Calculated properties

Q: What does r²SCAN molecular dynamics give for the recoil ejection of HfCl2 from the surface of monoclinic HfO₂(1̄11), initially bare, with O replaced by 2 Cl at 0.8 per nm² (outward-normal kick to the whole HfCl₂ group incl. shared ligands, 5 Hf-O and 3 Cl-Hf bonds to the surface, Hf 1.77 Å below the highest atom, 1.31 nm² cell, 0 K, one trajectory, 17.1 eV recoil, departing fragment = kicked atoms plus ligands that stayed on them, minus any that broke away) (remark: may be off, as the trajectory didn't conserve energy well)?
A: The height gained by the departing fragment at t = 167.02 fs is 3.50 Å, the height gained by the departing fragment at t = 238.08 fs is 4.02 Å, the height gained by the departing fragment at t = 337.06 fs is 4.50 Å and the height gained by the departing fragment at t = 457.06 fs is 5.01 Å.